Simulation summary

* the gas-phase dissociation GeH2(thf)⁺ → GeH(thf)⁺ + H, thf: tetrahydrofuran: ωB97M-V//ωB97X-D3(BJ) (remark: not checked against measurements) ΔE of dissociation at 0 K 1.69 eV
* 3-atom Al cluster on the bare InP(110) surface, unreacted adsorbed state: rev-vdW-DF2 (remark: the same calculation in r2SCAN+rVV10 missed its lab check; may include a change of the surface itself; the flat form isn't level) energy of the heaped or upright form less the flat-lying form 1.10 eV
* reaction InCl<sub>2</sub>(OH<sub>2</sub>)(g) + e⁻ → InCl(OH<sub>2</sub>)⁻(g, weakly bound fragment complex) + Cl(g): CCSD(T)//ωB97X-D3(BJ) (remark: not checked against measurements) thermochemical reaction threshold ΔE(0 K) 1.53 eV
* HfO<sub>2</sub>(-111) (monoclinic, hydroxylated, 2.3 terminal OH nm⁻² + 2.3 bridging OH nm⁻²), C atom (bonded to 3 H and C; one of 6 alike) of intact adsorbed SiH2(NHtBu)2, adsorption density 0.76 nm⁻²: r2SCAN ΔSCF on r2SCAN+rVV10 geometries (remark: not checked against measurements) core-level C 1s binding-energy shift (relative to C bonded to 3 H and C in gaseous SiH2(NHtBu)2) -0.75 eV, initial-state part of the C 1s shift (relative to C bonded to 3 H and C in gaseous SiH2(NHtBu)2) 0.37 eV, final-state (screening) part of the C 1s shift (relative to C bonded to 3 H and C in gaseous SiH2(NHtBu)2) -1.12 eV
* a-SiO<sub>2</sub>, reaction Si-O + H2O → Si-OH + H-O of one molecule with one Si-O bond, a single 1.65 Å bond, picked for its low product energy, between the attacked Si (bound to 4 O) and the leaving O (bound to 2 Si, bond angle 157°): r2SCAN on r2SCAN+rVV10 geometries (remark: not checked against measurements; a learned potential made the glass) reactant complex energy with respect to the isolated molecule and the empty glass 0.12 eV
* ZrSiO4 (I41/amd), interstitial C, in the lowest form on its migration path: r2SCAN (remark: a rival form or path lies close; an unsure charge correction; not checked against measurements) defect relaxation volume in charge state +4 at E<sub>F</sub> = E<sub>VBM</sub> 10.2 Å^3, relaxation volume (charge state +4, electron reservoir at the CBM) 27.8 Å^3
* gas-phase electron-impact dissociative ionization e + NbO(NH<sub>2</sub>) → Nb(NH<sub>2</sub>)⁺ + O + 2e: ωB97M-V//ωB97X-D3(BJ) (remark: not checked against measurements; unsure, as CCSD(T) disagrees) thermochemical reaction threshold ΔE(0 K) 13.65 eV
* gas-phase dissociative electron attachment e⁻ + Si(NEtMe)(OMe)2 → Si(OMe)2 + NEtMe⁻: ωB97M-V//ωB97X-D3(BJ) (remark: not checked against measurements) thermochemical reaction threshold ΔE(0 K) 1.18 eV
* non-crystalline SiC hydrogenated to 42 at.% H (cell formula Si<sub>40</sub>C<sub>44</sub>H<sub>60</sub>), one H2O molecule: r2SCAN on r2SCAN+rVV10 geometries (remark: not checked against measurements; the glass is a bond-switching model) median lowest-site insertion energy E<sub>ins</sub> (5 cells, free-gas reference, negative = bound) -0.25 eV
* amorphous indium gallium zinc oxide with an atomic ratio of In:Ga:Zn = 4:1:1, hydroxyl's O at interstitial H (charge +1): r2SCAN with half a core hole (remark: such values missed their lab check; a learned potential made the glass; some sites aren't minima in HSE06; some sites include a lasting rearrangement of the glass) shift of the onset of the O K-edge absorption (relative to the same atom without the defect, mean over the 3 sites where it's bonded to 2 In) 2.05 eV, O K-edge XANES onset energy shift with respect to the same atom in the defect-free host, averaged over the 5 sites where the absorber is bonded to 2 In and 1 Zn 1.81 eV, shift of the onset of the O K-edge absorption (relative to the same atom without the defect, mean over the 5 sites where it's bonded to 3 In) 2.22 eV, O K-edge absorption centroid shift relative to the same atom without the defect, averaged over 16 sites 1.49 eV, defect-induced shift of the O K-edge XAS centroid for the same atom (lowest of 16 sites) 1.05 eV, shift in the centre of gravity of the O K-edge absorption with respect to the same atom in the absence of the defect, maximum across 16 sites 1.80 eV
* (311) TB in MnP-type NiSi: r2SCAN radius of the largest empty sphere, measured to the nearest atom center 2.14 Å
* cubic BAs, Hf<sub>B</sub> center, off-centre Hf configuration, q = +1, n<sub>def</sub> = 1 × 10^20 cm^-3, phonon–electron scattering omitted: r2SCAN + T-matrix and Boltzmann transport (remark: this method missed its lab check on dopants that give free carriers) average inverse relaxation time for phonon-defect scattering at 1.5 THz (mass term only) 1.7 ns⁻¹, average inverse relaxation time for phonon-defect scattering at 2 THz (mass term only) 8.4 ns⁻¹, average inverse relaxation time for phonon-defect scattering at 3 THz (mass term only) 220 ns⁻¹, average inverse relaxation time for phonon-defect scattering at 4 THz (mass term only) 97 ns⁻¹, average inverse relaxation time for phonon-defect scattering at 6 THz (mass term only) 41 ns⁻¹, average inverse relaxation time for phonon-defect scattering at 8 THz (mass term only) 65 ns⁻¹
* polar orthorhombic (Pca21) HfO<sub>2</sub> with La on 3.12% of the cation sites and F on 1.56% of the anion sites, stress-free, single Hf<sub>31</sub>LaO<sub>63</sub>F special quasirandom structure, lowest-barrier path found without constraints for polarization reversal in 32 formula units: r2SCAN (remark: not checked against measurements) transition-state energy for polarization switching, relative to the initial polar state 64.3 meV per formula unit
* (111) facet of Y<sub>2</sub>O<sub>3</sub> in the bixbyite structure, hydroxylated to 3.1 bridging OH per nm², surface Y atom (bonded to 5 O, and to C of the adsorbate; 1.3 Å below the adsorbate-free surface's top heavy atom) beside the adsorbed product of the step OH* + aniline → NHPh* + H2O, adsorption density 0.52 nm⁻²: r2SCAN ΔSCF on r2SCAN+rVV10 geometries (remark: its lab check passed, but had no case like this; the product may have lower forms; less sure for a transition metal in a compound) ΔBE(Y 3d5/2) vs. the substrate peak 0.17 eV, Y 3d5/2 CLS in the initial-state approximation, relative to the substrate peak 0.19 eV, final-state (screening) contribution to the Y 3d5/2 binding energy shift from the substrate line -0.02 eV
* unsupported (100) nanosheet comprising 6 cationic layers of m-ZrO<sub>2</sub> (P21/c), 2 NH<sub>3</sub>(ads) per side per cell, cell area 28 Å²: r2SCAN+rVV10 (remark: not checked against measurements) mean metal–ligand bond length of surface NH<sub>3</sub> species attached to 1 metal centre 2.37 Å, ⟨q<sub>Bader</sub>⟩ of μ_1-NH<sub>3</sub> at the surface 0.04 e, mean cation–O bond length for 2-coordinate O at the surface 2.05 Å, mean Bader charge q<sub>B</sub> of μ_2-O at the surface -1.29 e, mean cation–O bond length for 4-coordinate O at the surface 2.24 Å, mean Bader charge q<sub>B</sub> of μ_4-O at the surface -1.37 e
* Rh(CH<sub>2</sub>CHCH<sub>2</sub>)(CO)<sub>2</sub> dissociation into Rh(CO)<sub>2</sub> and CH<sub>2</sub>CHCH<sub>2</sub> on the Si-terminated (011) surface of MnP-type RhSi (lattice axes b < a < c): rev-vdW-DF2 (remark: this method puts whole depositions too far uphill) reaction energy with each species adsorbed separately -0.45 eV
* reaction SiN(CH3)2* + H* → HN(CH3)2* + Si* on Si-terminated C54-TiSi2(111): harmonic transition-state theory on rev-vdW-DF2 (remark: this method missed its lab check on barriers; the saddle is only one stage's, and another may be higher; DFT didn't follow the whole path) base-10 logarithm of the per-site forward rate constant in s⁻¹ at 200 °C and unit coverages 1.6, base-10 logarithm of the per-site forward rate constant in s⁻¹ at 300 °C and unit coverages 3.5, base-10 logarithm of the per-site forward rate constant in s⁻¹ at 400 °C and unit coverages 4.9
* (010) YF<sub>3</sub> surface, reaction Y(NMe2)2* + F* + HNMe2(g) → Y(NMe2)3* + HF(g) at a top Y atom (originally bonded to 8 F), 1.66 nm^2 surface supercell: RPBE//r2SCAN+rVV10 (remark: not checked against measurements; a state may be metastable) reaction energy ΔE for taking up the ligand 3.83 eV
* gaseous WCl5(OH2), name: aquapentachlorotungsten: ωB97M-V without VV10//ωB97X-D3(BJ) (remark: not checked against measurements) static isotropic electronic polarizability α<sub>iso</sub> 19.3 Å^3
* gas-phase reaction AsF3 + NH3 → AsF2(NH2) + HF: PBE0-D3(BJ) transition-state imaginary wavenumber (magnitude) 649 1/cm, R<sub>TS</sub>(N-H) for bond breaking 1.182 Å, R<sub>TS</sub>(As-F) for bond breaking 2.246 Å, R<sub>TS</sub>(F-H) for bond formation 1.245 Å, R<sub>TS</sub>(As-N) for bond formation 1.947 Å
* single Zn atom on unsupported 1H-phase MoS<sub>2</sub> monolayer with one Mo atom removed: r2SCAN+rVV10 (remark: this method missed its lab check) E<sub>bind</sub> at the most favourable binding site, free-atom reference, positive when bound 3.80 eV, E<sub>f</sub> at the lowest-energy site (μ_Zn = bulk Zn) -2.11 eV, ΔE<sub>min</sub> (ref. adatom on pristine sheet) -3.60 eV
* bare TiN(100), reaction [C2H2N3]* + MoO2Cl2 → Cl* + [C2H2N3]MoO2Cl* at a full inhibitor layer of 1,2,4-triazole (bound by triazole → C2H2N3* + ½ H2; 5.6 per nm²), less one molecule per cell,, 1.78 nm² cell: rev-vdW-DF2//r2SCAN+rVV10 (remark: not checked against measurements; in the adsorbed product the ligand only bridges to the surface) ΔE<sub>r</sub> for forming the adsorbed products from the non-interacting reactants -1.98 eV
* Li/B co-substituted wurtzite ZnO with cation-site fractions of 4.17% Li and 4.17% B, zero external stress, random alloy modelled by one Zn<sub>44</sub>Li<sub>2</sub>B<sub>2</sub>O<sub>48</sub> SQS: r2SCAN+rVV10 (remark: not checked against measurements) open-circuit longitudinal sound velocity along the c axis 6.53 km/s
* bcc Mo(110) / C11b Re2Al(103) junction, ordered bottom → top, 6:2 lateral supercell, strained ≤2.8%, close-packed directions in parallel: r2SCAN (remark: this method missed its lab check; an idealized interface; it has moments that may be an artifact) work of adhesion between lower Mo and upper Re<sub>2</sub>Al 5.94 J/m²